| crystal | symmetry | system | method | result |
|---|---|---|---|---|
| Na3Se4 | P1 | - | r2SCAN+rVV10 | volume 25.3 Å³ per atom |
| cubic Ti4V5MnFe14Si8 | No. 216 | double counting: fixed, bands: r2scan, kelvin: 600 | r2SCAN+DMFT at 600 K with a fixed double counting | relative change in resistivity for a tenfold reduction in the assumed scattering rate 59 % |
| BiSiTe3 | R-3 | temperature: 900, bands: hse06, carriers: holes, doping: 19 | strained cells' levels (r2SCAN, without spin-orbit coupling) | deformation potential constant for holes 3.1 eV |
| tetragonal ZnGa2SiN4 | No. 121 | - | HSE06 | computed smallest direct band-gap energy Eg,dir 3.92 eV; computed band gap including spin-orbit coupling 3.92 eV |